We ran r2SCAN with HSE06 band edges on an interstitial As atom (As_{i}) in ordered Mg0.125Zn0.875Se in F-43m, no. 216 (an ordered alloy) (remark: a lower state may be missing; the guest may have taken a host atom's site; a further charge may be stable) and found that its highest stable charge is 3 e.

When an Ag atom occupying a B lattice site (Ag_{B}) in cubic boron arsenide in F-43m, no. 216 is calculated with r2SCAN with HSE06 band edges (remark: a further charge may be stable), the highest stable charge is 1 e.

We ran r2SCAN with HSE06 band edges on a S atom occupying a P lattice site (S_{P}) in ordered In0.25Al0.75P in P-43m, no. 215 (an ordered alloy) (remark: this method missed its lab check) and found that its highest stable charge is 1 e and its lowest stable charge is 0.00 e.

We ran DFT-HSE06 on Bi on Al's site in Al4Sb3As in P-43m (an ordered alloy) (remark: a charge may not be stable) and found that its highest stable charge is 2 e.

When a Be atom occupying a Cd lattice site (Be_{Cd}) in zinc-blende cadmium sulfide is calculated with DD-RSH-CAM (remark: a further charge may be stable), the highest stable charge is 2 e and the lowest stable charge is 0.00 e.

When an interstitial Si atom (Si_{i}) in polar orthorhombic zirconia is calculated with DFT-HSE06 (remark: a lower state may be missing; this method missed its lab check), the highest stable charge is 4 e and the lowest stable charge is -4 e.

When an interstitial N atom (N_{i}) in 2H-molybdenum ditelluride is calculated with DFT-HSE06 (remark: a lower state may be missing; this method missed its lab check), the highest stable charge is 1 e and the lowest stable charge is -1 e.

We ran DD-RSH-CAM on a Cr atom occupying an Al lattice site (Cr_{Al}) in ordered AlSb0.5As0.5 in P-4m2, no. 115 (an ordered alloy) (remark: this method missed its lab check) and found that its highest stable charge is 0.00 e and its lowest stable charge is -1 e.

We ran r2SCAN with HSE06 band edges on an interstitial N atom (N_{i}) in zinc orthostannate (Zn2SnO4) in P4122, no. 91 (remark: a lower state may be missing; a further charge may be stable) and found that its highest stable charge is 3 e.

When an interstitial Ag atom (Ag_{i}) in lead zirconate (PbZrO3) in Pbam, no. 55 is calculated with r2SCAN with HSE06 band edges (remark: a lower state may be missing; a further charge may be stable; the carriers may be the host's own), the highest stable charge is 3 e and the lowest stable charge is -1 e.

We ran r2SCAN with HSE06 band edges on interstitial Pd in zinc-blende ZnSe in F-43m (remark: a lower state may be missing; a further charge may be stable; a charge may not be stable) and found that its highest stable charge is 2 e.

When an interstitial Mn atom (Mn_{i}) in normal spinel magnesium aluminate is calculated with DD-RSH-CAM (remark: a lower state may be missing; the carriers may be the host's own; a charge may not be stable; a further charge may be stable; this method missed its lab check), the highest stable charge is 5 e.

When Re on Zn's site in zinc-blende ZnS in F-43m is calculated with DD-RSH-CAM, the highest stable charge is 3 e and the lowest stable charge is -1 e.

When Rh on Al's site in YAG (Y3Al5O12) in Ia-3d (on the 16a site with 6 O neighbours at a mean 1.92 Å) is calculated with r2SCAN with HSE06 band edges (remark: a charge may not be stable; the carriers may be the host's own; a further charge may be stable), the highest stable charge is 3 e.

We ran DFT-HSE06 on a Fe atom occupying a Zr lattice site (Fe_{Zr}) in ordered PbZr0.5Ti0.5O3 in R3m, no. 160 (remark: a charge may not be stable; a further charge may be stable; this method missed its lab check) and found that its highest stable charge is 1 e.

We ran r2SCAN with HSE06 band edges on a Re atom occupying an Al lattice site (Re_{Al}) in ordered In0.125Al0.875N in Cm, no. 8 (an ordered alloy, on the 4b site with 4 N neighbours at a mean 1.90 Å) (remark: a charge may not be stable) and found that its highest stable charge is 4 e.

We ran r2SCAN with HSE06 band edges on interstitial K in Ga7AlAs8 in F-43m (an ordered alloy) (remark: a lower state may be missing) and found that its highest stable charge is 1 e and its lowest stable charge is 0.00 e.

We ran DD-RSH-CAM on an interstitial Cu atom (Cu_{i}) in ordered GeSe0.25S0.75 in P-1, no. 2 (an ordered alloy) (remark: a lower state may be missing; this method missed its lab check) and found that its highest stable charge is 1 e and its lowest stable charge is -1 e.

We ran DD-RSH-CAM on a Br atom occupying a F lattice site (Br_{F}) in β-yttrium fluoride (on the 4c site with 3 Y + 8 F neighbours at a mean 2.63 Å) (remark: a further charge may be stable; the carriers may be the host's own; a charge may not be stable) and found that its highest stable charge is 4 e and its lowest stable charge is -4 e.

We ran r2SCAN with HSE06 band edges on a Ca atom occupying an Al lattice site (Ca_{Al}) in ordered In0.25Al0.75As in P-43m, no. 215 (an ordered alloy) (remark: a further charge may be stable; this method missed its lab check) and found that its highest stable charge is 0.00 e and its lowest stable charge is -1 e.

When a Sn atom occupying an As lattice site (Sn_{As}) in ordered AlSb0.125As0.875 in F-43m, no. 216 (an ordered alloy, on the 24g site with 4 Al neighbours at a mean 2.47 Å) is calculated with r2SCAN with HSE06 band edges (remark: a further charge may be stable; this method missed its lab check), the highest stable charge is 0.00 e and the lowest stable charge is -1 e.

We ran DD-RSH-CAM on a Te atom occupying a Se lattice site (Te_{Se}) in wurtzite cadmium selenide in P63mc, no. 186 (remark: a charge may not be stable; a further charge may be stable) and found that its highest stable charge is 2 e and its lowest stable charge is 0.00 e.

When Si on Te's site in ZnTe in F-43m is calculated with DFT-HSE06 (remark: a charge may not be stable), the highest stable charge is 1 e.

We ran DD-RSH-CAM on a Nb atom occupying a Sb lattice site (Nb_{Sb}) in stibnite antimony trisulfide (on the 4c site with 5 S neighbours at a mean 2.70 Å) (remark: a further charge may be stable) and found that its highest stable charge is 2 e.